Calculated properties

At the DFT (r2SCAN) level, NaBiS2 (I41/amd) (+3% biaxial strain in the (001) plane) shows a V/N of 24.4 Å³ per atom. At the DFT-PBE level, Na2SeO (P63mc) shows a ΔEf of -0.89 eV atom⁻¹. At the DFT (LDA) level, BaLaTi2O6 (barium lanthanum titanium oxide) (Fm-3m, #225) shows a ΔEf of -3.58 eV atom⁻¹. According to PBE+D3(BJ), ScSbSTe2 (R3m, #160) has a DOS at the Fermi level of 0.009 states/eV per atom. At the MACE-MPA-0 (machine-learned potential) level, zinc silicon nitride (R3m, #160) (under biaxial strain of +0.5% in the (0001) plane) shows a lowest zone-center optical phonon frequency (negative if imaginary) of 153.8 cm⁻¹. At the r²SCAN+rVV10 level, ScTaCl8 (P2) (+2% biaxial strain in the (001) plane, other dimensions held) (remark: doubtful: it includes the strain energy of another functional's geometry) shows a strain energy Es of 4.200 meV per atom. At the RPBE level, WGeO4 (I-4m2) shows a V/N of 14.8 Å³ per atom. At the DFT-PBEsol level, Cs2LiInI6 (cesium lithium indium iodide) (P4/mmm, #123) shows a ΔEf of -1.21 eV atom⁻¹. According to rev-vdW-DF2, AsSbSeTe2 (Imm2) has a DOS within ~0.2 eV of EF of 0.600 states/eV per atom. According to optB88-vdW, NbMoSe2Te2 (P-6m2) (-1% biaxial strain in the (0001) plane) has a V/N of 24.7 Å³ per atom. According to PBE+U, La3Mn5TiO14 (lanthanum manganese titanium oxide) (P321, #150) has a largest local spin magnetic moment μ_spin of 4.260 μ_B. At the r²SCAN+rVV10+SOC level, V6BC3 (Amm2, #38) shows a ΔEf of -0.59 eV atom⁻¹. According to PET-OMAD-S (machine-learned potential), ordered ZnSe0.75Te0.25 (Cm, #8) has a lowest zone-center optical phonon frequency (negative if imaginary) of 45.52 cm⁻¹. According to hybrid DFT (HSE06), SiSSe (P3m1, #156) (lattice fixed to that of GeSSe) has a calculated Eg (direct) of 2.137 eV. At the HSE06@PBE level, ordered Ga0.625Al0.375Se (P3m1, #156) (+2% (0001) biaxial strain, out-of-plane dimension fixed) shows a calculated Eg (direct) of 1.628 eV. At the RPBE level, L12 Pt3Ga (Pm-3m) (remark: doubtful) shows a DOS within ~0.2 eV of EF of 0.620 states/eV per atom.